First-principles data

Compound, Case, Method, Remark, Adsorption energy before reaction (negative if bound) [eV], "net reaction energy including product desorption, from separated reactants to separated products [eV]", "Overall reaction energy at the best site found, separated reactants to separated products [eV]", "ΔE_rxn from the separated reactants to the adsorbed products, prior to desorption [eV]", Desorption energy of the gas-phase product [eV]
α-cristobalite SiO2(101) with 4.9 single Si-OH groups per nm², "reaction O-Ge(OEt)3* + Sb(SiMe3)3 → O-Ge(OEt)2(Sb(SiMe3)2)* + SiMe3(OEt) (ligand swap with a co-reactant; following O-H* + Ge(OEt)4 → O-Ge(OEt)3* + EtOH; the grafted Ge is bonded to one O of the surface), lateral cell area of 1.63 nm²", rev-vdW-DF2//r²SCAN+rVV10, not checked against measurements, -0.66, -1.09, -1.34, -1.86, 0.77